Simulation summary

When an O atom (bonded to 1 In and 2 Ga; 2.81 Å from the defect) at an O vacancy holding one H (charge -1; as H on metal; the missing O was bonded to 1 In, 1 Ga and 1 Zn; nearest metals In at 1.5 Å, Ga at 1.6 Å, Ga at 2.6 Å, Ga at 3.5 Å and Ga at 3.6 Å) in InGaZnO4 in the amorphous phase is calculated with DFT (r2SCAN) (remark: not checked against measurements; a learned potential made the glass; the structure isn't a minimum in HSE06; metals trap two of the electrons, and in HSE06 such forms are almost never as stable as charge +1; without the cell's charged background, about 0.2 eV higher per unit of positive charge; with the core hole its sign may differ), the initial-state O 1s binding energy relative to the average for oxygen in the defect-free film is -0.18 eV and the initial-state contribution to the O 1s binding energy shift, referenced to the same atom with no defect present is -0.07 eV.